Computed values

HISS gives an O vacancy with 2 N in place of 2 O beside it near the interface of amorphous HfO2 on amorphous InGaZn4O7 (0.6 Å into the amorphous InGaZn4O7 from interface 1) (remark: one site in one model; one charge is only metastable; the glass itself may hold the carrier; the same calculation in HSE06 missed its lab check) a (-1/-2) charge transition level above the a-InGaZn4O7 VBM of 3.63 eV.
HSE06 hybrid DFT predicts that interstitial-type O defect near the boundary of non-crystalline Al2O3 on non-crystalline InGaZn4O7 (amorphous Al2O3 layer, 5.4 Å away from interface 2, bonded to 1 oxygen when the charge is +2 and to 4 aluminum when it is -2) (remark: one site in one model; a metastable level; the glass itself may hold the carrier; this method missed its lab check) has a (+2/+1) charge transition level above the a-InGaZn4O7 VBM of 0.92 eV, a depth of the (+2/+1) defect level below the conduction band edge of amorphous InGaZn4O7 of 1.55 eV, a (+2/+1) charge transition level above the a-Al2O3 VBM of 0.72 eV and a depth of the (+2/+1) defect level below the conduction band edge of amorphous Al2O3 of 4.72 eV.